Computed values

Compound & Case & Theory & Remark & Result \\
\hline
fragmentation of adsorbed Al(CH$_{3}$)$_{2}$I into Al(CH$_{3}$)I and CH$_{3}$ adspecies on Al-terminated Al$_{3}$Ta(110) & - & r2SCAN+rVV10//rev-vdW-DF2 & the same calculation in rev-vdW-DF2 missed its lab check; no saddle was found on the path; the top lies below the separated reactants or products & energy of the proposed path's top above the adsorbed reactant 0.09 eV; energy of the proposed path's top relative to the gas-phase reactant -1.70 eV \\
dissociation step MoN(CO)$_{3}$(ad) → MoN(CO)$_{2}$(ad) + CO(ad) on β-Mo$_{2}$N(001) with mixed Mo/N termination & - & RPBE//rev-vdW-DF2 & no saddle, and the path may rise further & energy of the proposed path's top above the adsorbed reactant 0.47 eV \\
AlHBr(ads) → AlBr(ads) + H(ads) on Al-terminated γ-TiAl(110) & - & rev-vdW-DF2 & this method missed its lab check; no saddle was found on the path & energy of the proposed path's top above the adsorbed reactant 0.06 eV \\
loss of one F atom from adsorbed SiFI to the surface, forming SiI* and F*, on Si-terminated MoSi$_{2}$(112) in the tetragonal phase & - & RPBE//rev-vdW-DF2 & the surface itself rearranges; no saddle was found on the path & energy of the proposed path's top above the adsorbed reactant 0.82 eV \\
formation of Al(CH$_{3}$CH(CH$_{2}$)CH$_{3}$)* and CH$_{3}$* from Al(CH$_{3}$CH(CH$_{2}$)CH$_{3}$)(CH$_{3}$)* on the Al$_{3}$Ti(110) surface terminated by aluminum & - & r2SCAN+rVV10//rev-vdW-DF2 & the same calculation in rev-vdW-DF2 missed its lab check; no saddle, as the path falls straight to the products; the top lies below the separated reactants or products & energy of the proposed path's top above the adsorbed reactant 0.02 eV \\
the reaction Ru(dmpd)2* → Ru(CH3C(CH)CHC(CH2)CH3)(dmpd)* + H* on Ru(0001) precovered with 5.0 H per nm² & 1.59 nm² cell, dmpd: 2,4-dimethylpentadienyl & r2SCAN+rVV10//rev-vdW-DF2 & the same calculation in rev-vdW-DF2 missed its lab check on clean surfaces' barriers; the search may have missed a lower arrangement of the layer; the barrier may be too low, as DFT didn't follow the whole path; no saddle, as the path falls straight to the products; the top lies below the separated reactants or products & energy of the proposed path's top above the adsorbed reactant -0.14 eV \\
scission of surface-bound Co(CH$_{2}$CHCH$_{2}$)(CO)$_{2}$ into surface-bound Co(CO)$_{2}$ and CH$_{2}$CHCH$_{2}$ on the Al/Co termination of CoAl(110) & - & rev-vdW-DF2 & this method missed its lab check; no saddle was found on the path & energy of the proposed path's top above the adsorbed reactant 0.84 eV \\
the reaction MoO(OH)* → MoO* + OH* on Mo(111) & - & optB88-vdW//rev-vdW-DF2 & the same calculation in rev-vdW-DF2 missed its lab check; no saddle was found on the path & energy of the proposed path's top above the adsorbed reactant 0.65 eV \\
the reaction O2* → 2 O* on N/Ti-terminated TiN(100) & - & RPBE//rev-vdW-DF2 & no saddle was found on the path & energy of the proposed path's top above the adsorbed reactant 0.01 eV; energy of the proposed path's top relative to the gas-phase reactant -2.39 eV \\
elementary step Co(CH$_{2}$CHCH$_{2}$)* + * → Co* + CH$_{2}$CHCH$_{2}$* on Co(0001) & - & RPBE//rev-vdW-DF2 & no saddle, as the path falls straight to the products & energy of the proposed path's top above the adsorbed reactant 0.55 eV \\
Rh(CH$_{2}$CHCH$_{2}$)$_{3}$* → Rh(CH$_{2}$CHCH$_{2}$)$_{2}$* + CH$_{2}$CHCH$_{2}$* on NH-precovered Rh(111) (5.7 NH/nm²) & slab area 1.57 × 10⁻¹⁴ cm² per cell & optB88-vdW//rev-vdW-DF2 & the same calculation in rev-vdW-DF2 missed its lab check on clean surfaces' barriers; no saddle, and the path may rise further & energy of the proposed path's top above the adsorbed reactant 0.90 eV \\
the reaction SiBr2CH3* → SiBrCH3* + Br* on Si-terminated C49-TiSi2(021) (axes a < c < b) & - & optB88-vdW//rev-vdW-DF2 & the same calculation in rev-vdW-DF2 missed its lab check; no saddle, as the path falls straight to the products & energy of the proposed path's top above the adsorbed reactant 0.40 eV \\
SiI$_{2}$* dissociation to SiI* + I* at the (111) surface of copper & - & rev-vdW-DF2 & this method missed its lab check; no saddle was found on the path & energy of the proposed path's top above the adsorbed reactant 0.00 eV; energy of the proposed path's top relative to the gas-phase reactant -2.27 eV \\
SiH$_{2}$F$_{2}$* → SiHF$_{2}$* + H* on the Si-terminated Mo$_{3}$Si(110) surface & - & r2SCAN+rVV10//rev-vdW-DF2 & the same calculation in rev-vdW-DF2 missed its lab check; no saddle was found on the path; the top lies below the separated reactants or products & energy of the proposed path's top above the adsorbed reactant 0.28 eV; energy of the proposed path's top relative to the gas-phase reactant -1.37 eV \\
fragmentation of adsorbed Co(CO)(NO) into Co(NO) and CO adspecies on Si-terminated CoSi$_{2}$(111) & - & rev-vdW-DF2 & this method missed its lab check; no saddle, as the path falls straight to the products & energy of the proposed path's top above the adsorbed reactant 0.73 eV \\
the reaction IrCp(CO)* → Ir(CO)* + (Cp)* on Ir(211) & - & rev-vdW-DF2 & this method missed its lab check; no saddle, as the path falls straight to the products & energy of the proposed path's top above the adsorbed reactant 0.37 eV \\
surface reaction COH_ads → OH_ads + C$_{ads}$ at the Al/Sc-terminated (111) surface of Al$_{3}$Sc & - & r2SCAN+rVV10//rev-vdW-DF2 & the same calculation in rev-vdW-DF2 missed its lab check; no saddle, as the path falls straight to the products & energy of the proposed path's top above the adsorbed reactant 0.38 eV \\
the reaction HI* → H* + I* on Al/Ni-terminated NiAl(110) & - & rev-vdW-DF2 & this method missed its lab check; no saddle, as the path falls straight to the products & energy of the proposed path's top above the adsorbed reactant 0.00 eV; energy of the proposed path's top relative to the gas-phase reactant -0.36 eV \\
dissociation of adsorbed SiH into adsorbed H and Si on the Si-terminated IrSi(011) surface (lattice parameters b < a < c) & - & r2SCAN+rVV10//rev-vdW-DF2 & the same calculation in rev-vdW-DF2 missed its lab check; no saddle, as the path falls straight to the products & energy of the proposed path's top above the adsorbed reactant 0.41 eV \\
elementary step *Al(CH$_{3}$CH(CH$_{2}$)CH$_{3}$)(acac) → *Al(CH$_{3}$CH(CH$_{2}$)CH$_{3}$) + *acac on the Al/Rh termination of RhAl(110) & acac: acetylacetonate & optB88-vdW//rev-vdW-DF2 & the same calculation in rev-vdW-DF2 missed its lab check; no saddle was found on the path & energy of the proposed path's top above the adsorbed reactant 1.34 eV \\
the reaction SiH2N(C(CH3)(NCH3))(CH3)* → Me-amd* + SiH2* on Ni-terminated δ-Ni2Si(100) (axes b < a < c) & Me-amd: N,N'-dimethylacetamidinate & r2SCAN+rVV10//rev-vdW-DF2 & the same calculation in rev-vdW-DF2 missed its lab check; no saddle was found on the path & energy of the proposed path's top above the adsorbed reactant 0.62 eV \\
SiFI* → SiF* + I* on the Si-terminated NiSi$_{2}$(111) surface & - & RPBE//rev-vdW-DF2 & no saddle, as the path falls straight to the products; the top lies below the separated reactants or products & energy of the proposed path's top above the adsorbed reactant -0.01 eV \\
the reaction Ta(NH)F* → Ta(HF)N* on N-terminated ε-TaN(10-11) & - & RPBE//rev-vdW-DF2 & no saddle, and the path may rise further; the top lies below the separated reactants or products & energy of the proposed path's top above the adsorbed reactant 2.93 eV \\
splitting of surface-bound SiClOC(CH$_{3}$)(CHC(CH$_{3}$)(O)) into surface-bound acac and SiCl fragments on the RuSi(110) slab (structure type CsCl) terminated by Ru and Si & acac: acetylacetonate & rev-vdW-DF2 & this method missed its lab check; no saddle was found on the path & energy of the proposed path's top above the adsorbed reactant 0.65 eV \\